Computed values

Task: estimate the r2SCAN meta-GGA result for F in an interstitial position neighboring F in an interstitial position (F_i–F_i) in gallium nitride (GaN) (charge -1, Cs symmetry, local vibrational mode: the 2nd highest of 4 found about its light atoms, shared by the defect's F and F, in a phonon gap).
Answer: share of the mode's kinetic energy (on the defect's F with the shorter distance to its nearest Ga) 0.37, share of the mode's kinetic energy (on the defect's F with the longer distance to its nearest Ga) 0.31, share of the mode's kinetic energy (on a Ga 1.92 Å from the defect's F) 0.08, share of the mode's kinetic energy (on a nearby N) 0.07, share of the mode's kinetic energy (on an N 2.29 Å from the defect's F) 0.02 and angle of the motion from the c axis (for the defect's F with the shorter distance to its nearest Ga) 58 degrees